Computed values

r²SCAN run on actinium oxybromide (AcOBr) in P4/nmm, #129 finished: field gradient Vzz (Ac) = 21.6 ×10²¹ V/m², field gradient's asymmetry (Ac) = 0.00, field gradient Vzz (O) = 0.099 ×10²¹ V/m², field gradient's asymmetry (O) = 0.00, quadrupole coupling size (O) = 0.061 MHz, highest NQR line (O) = 0.018 MHz
r²SCAN run on LaIr3Si2 in P6/mmm, #191 finished: reflectance (450 nm) = 52 %, reflectance (550 nm) = 59 %, reflectance (633 nm) = 65 %, reflectance (650 nm) = 65 %
r²SCAN run on MgAu6Zn2 in P-3m1, #164 finished: quadrupole coupling size (Zn) = 1.51 MHz, highest NQR line (Zn) = 0.453 MHz
r²SCAN run on CaYZn2Al2 in P-3m1, #164 finished: unscreened plasma energy of free electrons = 4.14 eV, lowest plasmon = 13.15 eV, plasmonic quality −ε1/ε2 at 633 nm = 0.16, sunlight absorbed by an opaque piece = 43 %, daylight through a 10 nm film = 33 %, width of hyperbolic range = 0.00 eV
r2SCAN+rVV10 run on Cs2MoO2S2 in C2/c, #15 finished: energy above hull = 0.0 meV/atom, cohesive energy = 4.54 eV/atom, density = 3.95 g/cm³
r²SCAN run on Zr5Ni in P4/mmm, #123 finished: calculated band gap = 0.00 eV
r2SCAN+U run on SnNbMoO6 in P42nm finished: electrons per atom (filled shells, Mo 4d) = 4.0, band centre from the valence band top (filled shells, Mo 4d) = -2.71 eV, electrons per atom (filled shells, O 2p) = 5.0, band centre from the valence band top (filled shells, O 2p) = -3.98 eV
r2SCAN+rVV10 shifted to the HSE06 gap run on RbK3Na2Cl6 in C2/m finished: refractive index at long wavelengths = 1.56, electronic permittivity = 2.44, refractive index at 589 nm = 1.58, birefringence at long wavelengths = 0.001, birefringence at 589 nm = 0.001, Abbe number = 50